We ran PBE0-D3(BJ)//ωB97X-D3(BJ) on the gas-phase ion-pair formation e⁻ + MoCl(NMe2) → Mo(NMe2)⁺ + Cl⁻ + e⁻ (remark: not checked against measurements) and found that its thermodynamic threshold (T = 0 K) is 7.13 eV. When the gas-phase dissociative ionization e⁻ + Mo(allyl) → Mo + allyl⁺ + 2 e⁻ is calculated with B2GP-PLYP-D3(BJ)//ωB97X-D3(BJ) (remark: not checked against measurements), the thermodynamic threshold (T = 0 K) is 9.98 eV. When the gas-phase ion-pair formation e⁻ + TaCl2(OMe) → TaCl2⁻ + OCH3⁺ (rearranged) + e⁻ is calculated with ωB97M-V//ωB97X-D3(BJ) (remark: not checked against measurements; spin-contaminated; a ground state's spin is unsure), the thermodynamic threshold (T = 0 K) is 10.62 eV. We ran r2SCAN-D4//ωB97X-D3(BJ) on SiH₃⁻ formation via In atom loss upon electron attachment to gas-phase In(SiH₃) (remark: not checked against measurements) and found that its thermodynamic threshold (T = 0 K) is 0.65 eV. When the gas-phase ion-pair formation e⁻ + OsOCl3 → OsOCl2⁺ + Cl⁻ + e⁻ is calculated with ωB97M-V//ωB97X-D3(BJ) (remark: not checked against measurements), the thermodynamic threshold (T = 0 K) is 8.15 eV. When the gas-phase dissociative ionization e⁻ + Al(O)Me → AlMe + O⁺ + 2 e⁻ is calculated with PBE0-D3(BJ)//ωB97X-D3(BJ) (remark: not checked against measurements), the thermodynamic threshold (T = 0 K) is 18.88 eV. We ran ωB97M-V//ωB97X-D3(BJ) on the gas-phase ion-pair process e⁻ + BCl₂(NCO) → BCl₂⁺ + NCO⁻ + e⁻ (remark: not checked against measurements) and found that its thermodynamic threshold (T = 0 K) is 9.47 eV. We ran r2SCAN-D4//ωB97X-D3(BJ) on the gas-phase dissociative ionization e⁻ + AlMeCl → AlCl + CH3⁺ + 2 e⁻ (remark: not checked against measurements) and found that its thermodynamic threshold (T = 0 K) is 11.75 eV. When the gas-phase dissociative electron attachment e⁻ + MoEtCl3 → MoCl3⁻ + C2H5 is calculated with r2SCAN-D4//ωB97X-D3(BJ) (remark: not checked against measurements), the thermodynamic threshold (T = 0 K) is -0.11 eV. When the gas-phase dissociative ionization e⁻ + Ru(PMe3) → Ru + PMe3⁺ + 2 e⁻ is calculated with r2SCAN-D4//ωB97X-D3(BJ) (remark: not checked against measurements; an atom's spin-orbit lowering may be too small), the thermodynamic threshold (T = 0 K) is 9.06 eV. When dissociative ionization of gas-phase RuF₂ by electron impact to give RuF⁺ + F + 2e⁻ is calculated with B2GP-PLYP-D3(BJ)//ωB97X-D3(BJ) (remark: not checked against measurements), the thermodynamic threshold (T = 0 K) is 13.40 eV. We ran PBE0-D3(BJ)//ωB97X-D3(BJ) on the gas-phase dissociative electron attachment e⁻ + (SiMe2OMe)2O → CH3Si(O)(CH3)OSi(CH3)2OCH3 + CH3⁻ (parent molecule: 1,3-dimethoxytetramethyldisiloxane) (remark: not checked against measurements) and found that its thermodynamic threshold (T = 0 K) is 3.92 eV. We ran r2SCAN-D4//ωB97X-D3(BJ) on the TeH + F⁺ + 2e⁻ channel in the electron ionization of gas-phase TeHF (remark: not checked against measurements) and found that its thermodynamic threshold (T = 0 K) is 20.88 eV. When the gas-phase dissociative ionization e⁻ + BMe(NEt2) → BMe + NEt2⁺ (rearranged) + 2 e⁻ is calculated with B2GP-PLYP-D3(BJ)//ωB97X-D3(BJ) (remark: not checked against measurements), the thermodynamic threshold (T = 0 K) is 9.25 eV. When the gas-phase dissociative ionization e⁻ + FeF2 → FeF + F⁺ + 2 e⁻ is calculated with ωB97M-V//ωB97X-D3(BJ) (remark: not checked against measurements; a ground state's spin is unsure), the thermodynamic threshold (T = 0 K) is 23.24 eV. When the gas-phase ion-pair dissociation e⁻ + CBrI₂ → CI₂⁺ + Br⁻ + e⁻ is calculated with CCSD(T)//ωB97X-D3(BJ) (remark: not checked against measurements), the thermodynamic threshold (T = 0 K) is 7.25 eV. When neutral loss of C₂H₄ on electron ionization of gaseous HfCl₄(C₂H₄) (products: HfCl₄⁺ + C₂H₄ + 2 e⁻) is calculated with ωB97M-V//ωB97X-D3(BJ) (remark: not checked against measurements), the thermodynamic threshold (T = 0 K) is 11.62 eV. We ran r2SCAN-D4//ωB97X-D3(BJ) on dissociative ionization of gaseous Ir(PH₃) to Ir + PH₃⁺ + 2 e⁻ by electron impact (remark: not checked against measurements; includes a large, rough spin-orbit shift) and found that its thermodynamic threshold (T = 0 K) is 11.96 eV. When dissociative electron capture by gaseous RuOCl₃ to give RuOCl₂⁻ and atomic chlorine is calculated with PBE0-D3(BJ)//ωB97X-D3(BJ) (remark: not checked against measurements), the thermodynamic threshold (T = 0 K) is -0.55 eV. We ran ωB97M-V//ωB97X-D3(BJ) on the gas-phase ion-pair formation e⁻ + c-C4F7 → c-C4F6⁺ + F⁻ + e⁻ (parent molecule: heptafluorocyclobutyl radical) (remark: not checked against measurements) and found that its thermodynamic threshold (T = 0 K) is 9.90 eV. We ran PBE0-D3(BJ)//ωB97X-D3(BJ) on the gas-phase dissociative ionization e⁻ + Bi(OtBu)3 → Bi(OtBu)2 + OtBu⁺ (rearranged) + 2 e⁻ (remark: not checked against measurements) and found that its thermodynamic threshold (T = 0 K) is 8.61 eV. When the RuF⁻ + OH channel of dissociative attachment to RuF(OH) in the gas phase is calculated with ωB97M-V//ωB97X-D3(BJ) (remark: not checked against measurements), the thermodynamic threshold (T = 0 K) is 2.80 eV. When the gas-phase dissociative electron attachment e⁻ + Pt(MeCp)Me3 → Pt(MeCp)Me2 + CH3⁻ is calculated with r2SCAN-D4//ωB97X-D3(BJ) (remark: not checked against measurements), the thermodynamic threshold (T = 0 K) is 2.18 eV. We ran r2SCAN-D4//ωB97X-D3(BJ) on dissociative electron capture by gaseous GeClI₂ to give GeI₂⁻ and atomic chlorine (remark: not checked against measurements) and found that its thermodynamic threshold (T = 0 K) is 0.44 eV.